Computed values

We ran r2SCAN+rVV10 on triclinic C18H38FeN14Ni in P-1, no. 2 and found that its hole mass (at 20° from b) is 6.2 m_e and its hole mass (at 11° from [110]) is 21 m_e.
When monoclinic Cs2LiPa2Se6 in C2/m, no. 12 is calculated with r2SCAN+rVV10, the hole mass (along b) is 22 m_e and the hole mass (at 10° from the normal to the bc plane) is 42 m_e.
When monoclinic Cd2O14P4Si in C2/c, no. 15 is calculated with r2SCAN, the hole mass (along b) is 4.5 m_e and the hole mass (at 3° from a) is 18 m_e.
When trigonal Cl2PRh in P3m1, no. 156 is calculated with r2SCAN+rVV10, the hole mass (in the ab plane) is 2.2 m_e and the hole mass (along c) is 2.4 m_e.
When orthorhombic AgLi2PS4 in Pmn21, no. 31 is calculated with r2SCAN, the hole mass (along c) is 1.6 m_e, the hole mass (along b) is 3.7 m_e and the hole mass (along a) is 4.6 m_e.
When monoclinic I2Se2Zr in C2/m, no. 12 is calculated with r2SCAN+rVV10, the hole mass (at 9° from the normal to the bc plane) is 1.3 m_e, the hole mass (at 9° from c) is 2.5 m_e and the hole mass (along b) is 5.3 m_e.
We ran r2SCAN+rVV10 on monoclinic BaBr4KLi in P21/m, no. 11 and found that its hole mass (along b) is 0.44 m_e, its hole mass (at 9° from a) is 11 m_e and its hole mass (at 9° from the normal to the ab plane) is 14 m_e.
We ran r2SCAN on trigonal As2BaO8Sn in P-3, no. 147 and found that its hole mass (in the ab plane) is 2.8 m_e and its hole mass (along c) is 2.1 m_e.